Task: estimate the LAK on r2SCAN geometries result for an O atom (bonded to 2 In and 2 Zn; 3.09 Å from the defect) at an O vacancy (charge +2; the missing O was bonded to 4 Zn; nearest metals Zn at 2.5 Å, Zn at 2.6 Å, Zn at 2.6 Å, Zn at 2.9 Å and Zn at 3.0 Å) in a-InGaZnO (In:Ga:Zn = 5:1:6) (remark: such values missed their lab check; a learned potential made the glass).
Answer: quadrupole coupling C_Q of ¹⁷O 4.29 MHz

Task: estimate the rev-vdW-DF2 result for the band of the Hf-O stretch of O bonded to Hf and Mo (mixed with the antisymmetric Hf-O stretch of OH bonded to two Hf; one mode per cell) at the reacting site after the step O-H* + MoO2Cl2 → O-MoO2Cl* + HCl on hydroxylated monoclinic HfO2(001), with 7.6 bridging OH per nm² (1.1 nm² cell) (remark: not checked against measurements; the product may have lower forms; less sure, as it couples to atoms that were held).
Answer: infrared intensity (per cell, field normal to the surface) 2.8 km/mol

Task: estimate the DFT (LDA) result for wz-AlN with Y on 8.33% of all cation sites, added plane by plane to adjacent (0001) layers (Al44Y4N48 cell relaxed to zero stress, P reversal in 48 f.u., lowest-energy path obtained with no constraints imposed) (remark: not checked against measurements).
Answer: switching barrier 83.2 meV per formula unit

Task: estimate the PBEsol ΔSCF on HSE06 geometries result for an N atom (bonded to 1 N at 1.26 Å and 2 Ga at 2.02 to 2.08 Å; 1.6 Å from the defect's centre; 5.7 Å into the GaN from the interface at the N face (000-1) of GaN) at a Ga vacancy (charge +3; 4.2 Å into the GaN from the interface at the N face (000-1) of GaN) in a stack of Al2O3 on (0001)-oriented GaN (remark: atoms' shifts narrowly missed their lab check; one small model of the interface; the glass has partly ordered; atoms move off their sites; not converged with the cell's size).
Answer: core-level N 1s binding-energy shift (relative to the mean line inside the GaN without the defect) 2.29 eV and initial-state part of the N 1s shift (relative to the mean line inside the GaN without the defect) 2.52 eV

Task: estimate the hybrid DFT (HSE06) result for a Ga vacancy near the GaN(0001)/HfO2 interface (interface 1: Ga-polar GaN(0001) against HfO2, site 6.1 Å into GaN with 4 N neighbours) (remark: one site in one model; a metastable level; the defect moves or rebonds away from this site; this method missed its lab check; includes rebonding).
Answer: vertical level above valence band of GaN (charge +3 to +2) 2.25 eV, relaxation energy after the vertical transition (charge +3 to +2) 1.13 eV, vertical level above valence band of GaN (charge +2 to +3) 0.15 eV, relaxation energy after the vertical transition (charge +2 to +3) 0.98 eV and mass-weighted displacement ΔQ between the charge states (+3/+2) 4.8 amu^½ Å

Q: What does r2SCAN+rVV10 give for the reaction O-H* + O-InEt2* → (O)2InEt* + C2H6 (later ligand exchange; following O-H* + InEt3 → O-InEt2* + C2H6; the grafted In is bonded to one O and one OH of the surface) on a-SiO2 surface with an areal OH density of 4.1 × 10¹⁴ cm⁻² (1.45 nm² supercell) (remark: this method missed its lab check on barriers; one patch of a glass that a learned potential made)?
A: The activation barrier is 1.27 eV and the reverse barrier (from the adsorbed products) is 1.50 eV.

Q: What does DFT (r2SCAN) give for Pd substituting for Al in tetragonal Ru2Al3 in I4/mmm (lowest of the nonequivalent sites, elemental-reference or zero-vacancy-energy bounds for the rich limits, equilibrium with other compounds disregarded) (remark: not checked against measurements)?
A: The solution energy (Ru-rich, Pd from bulk Pd) is 0.55 eV and the solution energy (Al-rich, Pd from bulk Pd) is 1.82 eV.

Q: What does DFT-PBEsol give for the band of the umbrella of CH3 bonded to Si (3 modes per cell) at the reacting site after the step O-H* + SiMe3(NMe2) → O-SiMe3* + HNMe2 on Si(111) slab bearing a single chemisorbed OH on every top-layer atom (cell area 1.2 nm²) (remark: an idealized termination; the product may have lower forms)?
A: The harmonic wavenumber (intensity-weighted mean) is 1204 cm-1.

Task: estimate the rev-vdW-DF2 result for the reaction CH3CH2OH* → CH2CH2OH* + H* on Ru(0001) precovered with 1.3 dmbd per nm² (1.59 nm² cell, dmbd: 2,3-dimethylbutadiene) (remark: this method missed its lab check on clean surfaces' barriers; any barrier to entering the layer is left out).
Answer: energy of the transition state relative to the gas-phase reactant -0.07 eV

Task: estimate the LAK on r2SCAN geometries result for an H atom (of a hydroxyl; nearest O at 0.974 and 2.34 Å; its O has In at 2.11 Å (which has 6 O), In at 2.20 Å (6 O), In at 2.33 Å (6 O)) at interstitial H (charge +1; as a hydroxyl; nearest metals In at 2.5 Å, In at 2.6 Å, In at 2.6 Å, In at 3.0 Å and In at 3.4 Å) in amorphous In2O3 (remark: such values missed their lab check, which had only other elements; a learned potential made the glass).
Answer: quadrupole coupling C_Q of ²H 0.273 MHz and field-gradient asymmetry η 0.05

Q: What does DD-PBE0 on HSE06 geometries give for Hf on Al's site next to La on Al's site in α-Al2O3 in R-3c (charge 0, spin 1/2, about C3 symmetry, nucleus: O with 3 Al at 1.80 to 1.94 Å and 1 La at 2.16 Å, 4.05 Å from the atom with the most spin, mean of 3 alike)?
A: The isotropic ¹⁷O hyperfine coupling a is -2.90 MHz, the axial ¹⁷O hyperfine coupling b (A∥ = a + 2b) is -0.74 MHz, the quadrupole coupling eQVzz/h of ¹⁷O is 3.90 MHz and the net spin on the atom (in its Voronoi cell) is 0.005 electrons.

Task: estimate the DFT (r2SCAN) result for Mg substituting for Al adjacent to an O monovacancy in rhombohedral LaAlO3 (charge +1, atom: Al with 5 O at 1.77 to 1.87 Å, 2.1 Å from the defect).
Answer: Bader charge of Al (ground state) 2.48 e and change in the Bader charge of Al (from the perfect crystal) -0.04 e

Task: estimate the DFT (r2SCAN) result for an O vacancy near the interface of amorphous ZrO2 on amorphous SiO2 (4.7 Å into the amorphous ZrO2 from interface 2, at a site bonded to 2 Zr) (remark: one site in one model; a metastable level in HSE06; the glass itself may hold the carrier; the same calculation in HSE06 missed its lab check).
Answer: transition level above valence band of amorphous ZrO2 (+1/0) 3.52 eV

Q: What does r2SCAN on HSE06 geometries give for Fe substituting for Hf in hafnon (HfSiO4) (charge -2, spin 2, about D2d symmetry, nucleus: Si with 4 O at 1.60 to 1.64 Å, 3.6 Å from the atom with the most spin, mean of 4 alike) (remark: the isotropic part lacks core polarization)?
A: The isotropic ²⁹Si hyperfine coupling a is -2.86 MHz and the axial ²⁹Si hyperfine coupling b (A∥ = a + 2b) is -0.46 MHz.

Task: estimate the RPBE result for the (32-51) twin boundary in hcp Zr (remark: not checked against measurements; may depend on the cell's size).
Answer: work of separation 2.54 J/m²

Task: estimate the RPBE//rev-vdW-DF2 result for AlH(CH3)2 adsorbed on Al-terminated RuAl(100) precovered with 2.5 (EtCp) per nm² (surface cell area 1.61 nm²) (remark: the same calculation in rev-vdW-DF2 missed its lab check on clean surfaces; the layer rearranges into a higher form than its reference, and a lower one may exist; the search may have missed a lower arrangement of the layer; the clean surface's cell may differ in width).
Answer: change in adsorption energy from the clean surface (positive if weaker) 1.48 eV

Task: estimate the ωB97M-V//ωB97X-D3(BJ) result for the product complex of the gas-phase ligand exchange InH2F + BH3 → InH3 + BH2F (singlet) (remark: not checked against measurements).
Answer: enthalpy at 298 K relative to the separated reactants -126.1 kJ/mol

Q: What does LDA on r2SCAN+rVV10 geometries give for a shorted capacitor of polar (Pca21) Hf0.5Zr0.5O2 (111) between Rh(111) electrodes (6 cation planes thick, ordered alloy, fcc Rh strained to fit the film, abrupt single-domain model, polarization counted from cubic fluorite, with 1/2 O added for each outermost cation at its top interface, polarized away from the top interface) (remark: not checked against measurements)?
A: The shift of the top interface's electron barrier from the stoichiometric interface's is 0.51 eV.

Q: What does hybrid DFT (HSE06) give for antisite Si on the C sublattice adjacent to Ti substituting for Si in 4H-SiC (4H polytype, charge -1, spin 1/2, on the quasi-cubic site of C and the quasi-cubic site of Si, about Cs symmetry, nucleus: Ti with 4 C at 1.98 to 2.36 Å and 3 Si at 2.35 to 2.64 Å, part of the defect and with the most spin) (remark: not checked against measurements)?
A: The quadrupole coupling eQVzz/h of ⁴⁷Ti is -12.9 MHz and the field-gradient asymmetry η is 0.55.

Task: estimate the r2SCAN with half a core hole result for an O atom (neighbours Zn at 1.97 Å (which has 4 O), Zn at 1.99 Å (4 O), In at 2.14 Å (6 O), In at 2.21 Å (5 O)) in a-InGaZnO (In:Ga:Zn = 3:1:2) (pristine, quenched model 5, 1 eV broadening, energies calibrated against the measured ZnO peak) (remark: not checked against measurements; a learned potential made the glass).
Answer: peak cross-section of the O K-edge absorption (1st of 2 peaks) 1.16 Mb and peak cross-section of the O K-edge absorption (2nd of 2 peaks) 1.01 Mb

Q: What does r2SCAN on HSE06 geometries give for antisite N on the B sublattice adjacent to O substituting for N in h-BN (at the measured lattice, charge 0, spin 1/2, about Cs symmetry, nucleus: B with 3 N at 1.43 to 1.44 Å, 2.43 Å from the atom with the most spin, mean of 2 alike)?
A: The quadrupole coupling eQVzz/h of ¹¹B is 3.65 MHz and the net spin on the atom (in its Voronoi cell) is 0.021 electrons.

Q: What does r2SCAN+rVV10 on rescaled rev-vdW-DF2 geometries give for a substitutional magnesium impurity on a host site 2.2 Å below the stepped (211) face of rhodium (remark: the same calculation in rev-vdW-DF2 missed its lab check on pure metals; the slab may have a lower magnetic state)?
A: The substitution energy (Mg taken from solid Mg, Rh returned to solid Rh) is -1.10 eV and the segregation energy (from the like site 4.5 Å deep, negative if this site is favored) is -0.51 eV.

Q: What does HSE06 on r2SCAN geometries give for heavily silicon-doped GaAlAs2 (P-4m2) with 6.25% arsenic-site substitution (1.4×10²¹ cm⁻³) (ordered alloy supercell, periodic charge-neutral doping, pristine r2SCAN lattice constants, SOC not included) (remark: this method missed its lab check)?
A: The rise of the absorption edge (undoped host with as many holes in rigid bands) is 0.389 eV, the optical effective mass (undoped host with as many holes in rigid bands) is 0.494 m_e and the unscreened plasma energy (undoped host with as many holes in rigid bands) is 1.95 eV.

Task: estimate the G0W0@ωB97X-D3(BJ)//ωB97X-D3(BJ) result for gaseous InCl(OH) (name: chloro(hydroxo)indium) (remark: not checked against measurements).
Answer: binding energy of occupied level 1 (counted from the highest, with levels of like energy grouped) 9.0 eV, binding energy of occupied level 2 (counted from the highest, with levels of like energy grouped) 11.3 eV, binding energy of occupied level 3 (counted from the highest, with levels of like energy grouped) 11.5 eV, binding energy of occupied level 4 (counted from the highest, with levels of like energy grouped) 11.7 eV, binding energy of occupied level 5 (counted from the highest, with levels of like energy grouped) 12.5 eV and binding energy of occupied level 6 (counted from the highest, with levels of like energy grouped) 13.1 eV

Q: What does r2SCAN ΔSCF give for an O atom (of a hydroxyl; neighbours Ga at 1.88 Å (which has 4 O), Ga at 1.92 Å (4 O); H at 0.976 Å; 0.98 Å from the defect) at an O vacancy holding two H (charge +2; as one H on metal and a hydroxyl; the missing O was bonded to 3 Ga; nearest metals Ga at 1.8 Å, Ga at 1.9 Å, Ga at 2.3 Å, Ga at 3.0 Å and Ga at 3.7 Å) in amorphous form of Ga2O3 (remark: a learned potential made the glass; without the cell's charged background, about 0.2 eV higher per unit of positive charge)?
A: The core-level O 1s binding-energy shift (relative to its element's mean in the defect-free film) is 2.06 eV.

Q: What does DD-PBE0 on HSE06 geometries give for Si substituting for Zr adjacent to Ta substituting for Zr in baddeleyite (ZrO2) (charge 0, spin 1/2, about C1 symmetry, nucleus: Zr with 7 O at 2.04 to 2.28 Å, 3.47 Å from the atom with the most spin) (remark: hardly checked against measurements for such a metal; this charge is never the stable one; the isotropic part is numerically unsure by about 3 MHz; the isotropic part lacks core polarization)?
A: The isotropic ⁹¹Zr hyperfine coupling a is -7.66 MHz.

Task: estimate the DFT-PBEsol result for antipolar orthorhombic (Pbca) ZrO2 with Pr on 12.5% of the cation sites and compensating vacancies on 3.12% of the O sites (stress-free, one quasi-random Zr28Pr4O62 cell) (remark: not checked against measurements; the polar phase is strongly distorted).
Answer: energy relative to the polar Pca21 phase 6.1 meV per formula unit

Q: What does DFT (r2SCAN) give for Ge on Ga's site next to Sc on Ga's site in wurtzite GaN in P63mc (charge +1)?
A: The Bader charge of Ga (one atom 3.6 Å from the defect's centre) is 1.61 e, the Bader charge of Ga (mean over 4 atoms 4.2 Å from the defect's centre) is 1.62 e and the Bader charge of Ga (one atom 4.8 Å from the defect's centre) is 1.62 e.

Task: estimate the DFT (r2SCAN) result for an O atom (bonded to 2 In and 2 Ga; 3.56 Å from the defect) at an O vacancy holding one H (charge -1; as H on metal; the missing O was bonded to 3 In and 1 Zn; nearest metals In at 2.1 Å, In at 2.1 Å, In at 2.4 Å, Zn at 2.4 Å and Zn at 3.0 Å) in amorphous form of InGaZnO4 (remark: such values missed their lab check; a learned potential made the glass; it may ionize in a larger cell; metals trap two of the electrons, and in HSE06 such forms are almost never as stable as charge +1).
Answer: quadrupole coupling C_Q of ¹⁷O 1.77 MHz and field-gradient asymmetry η 0.63

Q: What does DD-RSH-CAM give for interstitial Li in tetragonal BaTiO3 in P4mm (remark: the perfect host is probably unstable at 0 K; a lower state may be missing; this method missed its lab check on levels)?
A: The emission width at 300 K (hole capture at charge 0) is 0.64 eV.

Task: estimate the CCSD(T)//ωB97X-D3(BJ) result for the dissociation of NbFCl4 into NbFCl3 and Cl in the gas phase (remark: not checked against measurements; some of this molecule's thresholds have a large triples correction).
Answer: bond dissociation energy at 0 K 3.07 eV

Task: estimate the rev-vdW-DF2//r2SCAN+rVV10 result for the reaction Ga* + F* + HBr(g) → GaBr* + HF(g) at the added Ga atom (originally bonded to 6 F) on GaF3(01-12) with one added GaF3 unit (2.01 nm² surface cell) (remark: not checked against measurements).
Answer: reaction energy of the ligand's uptake -0.47 eV